Simulation summary

transition-state theory on r2SCAN+rVV10 run on single Co adatom on Ru(0001) with Cu in a quarter of its top layer (remark: not checked against measurements; the slab's magnetism may be an artefact; the added element's arrangement is assumed) finished: rate per path of hopping in the easiest direction (25 °C) = 320000 s⁻¹, rate per path of hopping in the easiest direction (100 °C) = 8.1e+06 s⁻¹, rate per path of hopping in the easiest direction (250 °C) = 3.2e+08 s⁻¹, rate per path of hopping in the easiest direction (400 °C) = 2.4e+09 s⁻¹
transition-state theory on PBEsol with r2SCAN+rVV10's prefactor run on P adatom on Al(111) (remark: the same calculation in r2SCAN+rVV10 missed its lab check on barriers) finished: rate per path of hopping in the easiest direction (25 °C) = 1.3e+07 s⁻¹, rate per path of hopping in the easiest direction (100 °C) = 1.8e+08 s⁻¹, rate per path of hopping in the easiest direction (250 °C) = 3.5e+09 s⁻¹, rate per path of hopping in the easiest direction (400 °C) = 1.8e+10 s⁻¹
transition-state theory on r2SCAN+rVV10 with PBEsol's prefactor run on Mg adatom on Pd(100) (remark: this method missed its lab check on barriers; the slab's magnetism may be an artefact) finished: rate per path of hopping in the easiest direction (25 °C) = 60 s⁻¹, rate per path of hopping in the easiest direction (100 °C) = 9400 s⁻¹, rate per path of hopping in the easiest direction (250 °C) = 3e+06 s⁻¹, rate per path of hopping in the easiest direction (400 °C) = 7.4e+07 s⁻¹
transition-state theory on PBEsol run on single Co adatom on Cu(111) covered by one pseudomorphic Ir layer (remark: not checked against measurements; probably depends on the cell's size; the added element's arrangement is assumed; the prefactor is assumed, and may be tenfold off) finished: rate per path of hopping in the easiest direction (25 °C) = 1.8e+07 s⁻¹, rate per path of hopping in the easiest direction (100 °C) = 2.9e+08 s⁻¹, rate per path of hopping in the easiest direction (250 °C) = 7.5e+09 s⁻¹, rate per path of hopping in the easiest direction (400 °C) = 4.9e+10 s⁻¹
transition-state theory on r2SCAN+rVV10 run on single W adatom on Mo(110) with Ru in a quarter of its top layer (remark: not checked against measurements; the added element's arrangement is assumed) finished: rate per path of hopping in the easiest direction (25 °C) = 2.5e-08 s⁻¹, rate per path of hopping in the easiest direction (100 °C) = 0.00026 s⁻¹, rate per path of hopping in the easiest direction (250 °C) = 9.5 s⁻¹, rate per path of hopping in the easiest direction (400 °C) = 3200 s⁻¹
transition-state theory on PBEsol with r2SCAN+rVV10's prefactor run on one Cr atom adsorbed on Si(111) with each topmost Si atom capped by a single F (remark: the same calculation in r2SCAN+rVV10 missed its lab check on barriers; an idealized termination; only a scale, as the barrier is under 3 kT) finished: rate per path of hopping in the easiest direction (250 °C) = 3.9e+11 s⁻¹, rate per path of hopping in the easiest direction (400 °C) = 6.4e+11 s⁻¹
transition-state theory on RPBE with PBEsol's prefactor run on individual nickel atom adsorbed on the (111) surface of rhodium under an equibiaxial compressive strain of 1.5% (remark: not checked against measurements; functionals disagree on its spin; only a scale, as the barrier is under 3 kT) finished: rate per path of hopping in the easiest direction (400 °C) = 2.1e+11 s⁻¹
transition-state theory on r2SCAN+rVV10 run on isolated Pt adatom on a 1T-PtSe2 monolayer (remark: this method missed its lab check on barriers; only a scale, as the barrier is under 3 kT) finished: rate per path of hopping in the easiest direction (100 °C) = 7.6e+10 s⁻¹, rate per path of hopping in the easiest direction (250 °C) = 1.7e+11 s⁻¹, rate per path of hopping in the easiest direction (400 °C) = 2.7e+11 s⁻¹
transition-state theory on r2SCAN+rVV10 run on Pb adatom on Pt(111) (remark: this method missed its lab check on barriers; the program warned about an electronic state) finished: rate per path of hopping in the easiest direction (25 °C) = 4.8e+09 s⁻¹, rate per path of hopping in the easiest direction (100 °C) = 1.4e+10 s⁻¹, rate per path of hopping in the easiest direction (250 °C) = 5e+10 s⁻¹
transition-state theory on r2SCAN+rVV10 run on N adatom on Au(100) (remark: this method missed its lab check on barriers) finished: rate per path of hopping in the easiest direction (25 °C) = 2.8e+09 s⁻¹, rate per path of hopping in the easiest direction (100 °C) = 1.4e+10 s⁻¹, rate per path of hopping in the easiest direction (250 °C) = 8.7e+10 s⁻¹, rate per path of hopping in the easiest direction (400 °C) = 2.4e+11 s⁻¹
transition-state theory on r2SCAN+rVV10 with PBEsol's prefactor run on Sn adatom on Zr(0001) (remark: this method missed its lab check on barriers; the slab's magnetism may be an artefact) finished: rate per path of hopping in the easiest direction (25 °C) = 1.1e+10 s⁻¹, rate per path of hopping in the easiest direction (100 °C) = 2.9e+10 s⁻¹
transition-state theory on PBEsol with r2SCAN+rVV10's prefactor run on a single Co adatom on two layers of pseudomorphic Mo on Ta(110) (remark: not checked against measurements; the added element's arrangement is assumed) finished: rate per path of hopping in the easiest direction (25 °C) = 28000 s⁻¹, rate per path of hopping in the easiest direction (100 °C) = 1.1e+06 s⁻¹, rate per path of hopping in the easiest direction (250 °C) = 6.8e+07 s⁻¹, rate per path of hopping in the easiest direction (400 °C) = 6.8e+08 s⁻¹